Simulation summary

Hf1 O4 Zr1 [P-4m2] was studied in mBJ, where its mean electron effective mass equals 1.26 electron masses.
Within revPBE, LiIn [P4/mmm] is found to have a density of states within about 0.2 eV of the Fermi level of 0.325 states/eV per atom and a mean Fermi velocity of 11.58 10⁵ m/s.
B6 N5 Sb1 [P-62m] was studied in rev-vdW-DF2, where its volume equals 10.9 Å³ per atom.
Within SevenNet-l3i5+D3(BJ) (machine-learned potential), Hg1 S6 Se2 Zn7 [Cm] is found to have a formation energy of -0.72 eV per atom.